Simulation summary

| Compound | System | Method | Remark | Cu 2p3/2 BE (vs. E_F, one-point calibration to experiment) [eV] | Copper 2p3/2 core-electron binding energy shift (ΔCEBE) from the same level in the substrate [eV] |
|---|---|---|---|---|---|
| adsorbate-free Cu (111) facet | surface Cu atom (bonded to 9 Cu, and to Co of the adsorbate; level with the adsorbate-free surface's top heavy atom) beside intact adsorbed CoCp(CO)2, surface coverage 1.14 nm⁻² | RPBE ΔSCF on r2SCAN+rVV10 geometries | its lab check passed, but had no case like this | 932.60 | -0.21 |